Simulation summary

MnSi2 (I4/mmm, No. 139) by DFT (r2SCAN) → lowest optical phonon at the zone centre (negative if imaginary) 284.4 cm⁻¹
Mg2LaZn2Sn2, (11-20) film, about 9 Å thick (on the ordered crystal's own axes), with In for the outermost Mg by hybrid DFT (HSE06) → density of states within about 0.2 eV of the Fermi level 0.261 states/eV per atom
Cr2Ga (I4/mmm) by TASK → calculated band gap 0.00 eV
ordered Hf0.5Zr0.5O2 (I41md, No. 109), neutral Zr monovacancy, supercell size: 48 atoms by hybrid DFT (HSE06) → calculated widest gap near the Fermi level 2.864 eV, calculated gap between filled and empty levels 2.243 eV, net spin moment of the cell 4 μB, largest spin moment on one atom 0.832 μB
Al3GaSc2N6 (P3m1, No. 156) by DFT (PBEsol) → lattice constant a 2.997 Å, lattice constant c 14.56 Å
Nb2Mo3 (R-3m), neutral Nb vacancy, 35-atom cell, Nb-rich by DFT (r2SCAN) → formation energy 4.34 eV
Co3Ni (Pm-3m), (111) surface, 8.0 Å film by mBEEF → calculated band gap 0.00 eV
In8AlAs9 (Cm, No. 8), dopants on nearby sites by hybrid DFT (HSE06) → calculated widest gap near the Fermi level 0.657 eV, calculated gap between filled and empty levels 0.657 eV, interaction energy of the pair (negative for attraction) -0.004 eV
AlV2C(11-20) slab (R3m, No. 160), 5.8 Å thick film by hybrid DFT (HSE06) → work function 4.15 eV
D022 Al3Ta, Ni on the Ta site, sublattice concentration 1/9 by DFT (PBEsol) → density of states within about 0.4 eV of the Fermi level 0.230 states/eV per atom
Bi2Ni2ZrMg(110) slab (I-42d, No. 122), 4.4 Å thick film by HSE12s → calculated band gap 0.67 eV
MnNi3La2Si4 (P-4m2, No. 115) by PBEsol+DMFT → largest lasting moment of a d shell in the paramagnet 2.685 μB, largest instantaneous moment of a d shell 3.090 μB
Sc6As3PS2 (C2/m), neutral S-on-As antisite (site 1 of 2), 36-atom cell, from the pure elements by rev-vdW-DF2 (remark: doubtful: it includes the strain energy of another functional's geometry) → formation energy -1.38 eV
Al3GaMg2O8 (R3m, No. 160), neutral Al on the Mg site (6-fold site), vs. pure elements, 56 atoms/cell by r²SCAN+D3(BJ)-ATM → formation energy 1.16 eV
GaCdSbTe(11-20) slab (R3m, No. 160), 6.6 Å thick film by r²SCAN+D3(BJ) → electron affinity 4.36 eV
Al4Hf8CN3 (P-3m1, No. 164) by DFT (r2SCAN) → lattice constant a 3.198 Å, lattice constant c 28.49 Å
Zr2MnIn2S6(010) slab (C2/m, No. 12), 5.4 Å thick film by HISS (remark: not the ground state) → calculated band gap 0.98 eV
Al8CuPt2Rh (P422, No. 89), Zn on the Al site, sublattice concentration 1/16 by DFT (r2SCAN) → density of states within about 0.4 eV of the Fermi level 0.376 states/eV per atom
Ag6BaP2 (P4/mmm, No. 123), neutral P monovacancy, supercell size: 36 atoms by DFT (r2SCAN) → mean outward shift of the defect site's first shell of neighbours -0.036 Å, largest shift of a host atom 0.396 Å
ScLuY2O6 (P-6m2, No. 187) by DFT (PBEsol) → hole mass (harmonic mean over directions) 1.041 m_e, shear modulus (Hill average) 68.29 GPa, Young's modulus (Hill average) 178.8 GPa, elastic constant C11 260.1 GPa, elastic constant C12 140.9 GPa
Mo2V(010) slab (Cmcm, No. 63), 19.5 Å thick film by DFT (r2SCAN) → work function 4.58 eV
HgSr2AsSb(100) slab (Cmc21, No. 36), 4.6 Å thick film by hybrid DFT (HSE06) → electron affinity 2.92 eV
LiCdPSe4 (I-4), (100) surface, 12.4 Å film by DFT-LDA → ionization potential 5.93 eV
Al3Rh(11-20) slab (P63/mmc, No. 194), 8.5 Å thick film by HISS → density of states within about 0.2 eV of the Fermi level 0.215 states/eV per atom